Simulation summary

| Crystal | Case | Theory | Result |
|---|---|---|---|
| gaseous YMe2 | name: dimethylyttrium | ωB97X-D3(BJ) | distance from the yttrium centre to a ligand carbon atom 2.327 angstrom; C-Y-C bond angle 114 ° |
| gaseous YMe2(OH)⁻ | doublet, anion of: hydroxodimethylyttrium | ωB97X-D3(BJ) | distance from the yttrium centre to a ligand carbon atom 2.404 angstrom; R_Y–O 2.049 angstrom; C-Y-C bond angle 105 °; C–Y–O angle 109 ° |